First-principles data

Q: What does r2SCAN+rVV10//rev-vdW-DF2 give for the reaction Ru(CH2CHCHCH2)(PhEt)* + O* → Ru(CH2CHCHCH2)* + cyclo[C(CH2CH3)CH(O)CHCHCHCH]* on Ru(10-15) precovered with 5.9 O per nm² (1.69 nm² cell, PhEt: ethylbenzene) (remark: the same calculation in rev-vdW-DF2 missed its lab check on clean surfaces' barriers; the layer rearranges into a higher form than its reference, and a lower one may exist; the search may have missed a lower arrangement of the layer; the clean surface's value is doubtful; only an estimate, as no saddle converged; the clean surface's cell may differ in width; it binds differently on the clean surface)?
A: The energy of the transition state less that on the clean surface, both relative to the gas is 0.96 eV.

Q: What does RPBE//rev-vdW-DF2 give for the reaction chd* → cyclo[CH2CHCHCHCHCH]* + H* on Mo(110) precovered with 2.9 (CH3)3CN per nm² (1.75 nm² cell, chd: 1,3-cyclohexadiene) (remark: the clean surface's cell may differ in width)?
A: The energy of the transition state less that on the clean surface, both relative to the gas is 2.41 eV.